RPBE run on N at the coincidence interface of Ir(111) with N-terminated WC-type TaN(0001), one solute atom per 1.02 nm², matched at 16:13 surface cells, rotated by 13.9°, TaN strained by 2.7% and 2.7% (remark: not checked against measurements; an idealized interface, with no sites tried inside the TaN) finished: segregation energy from an interstitial site in bulk Ir (negative if bound) (most stable site) = -1.49 eV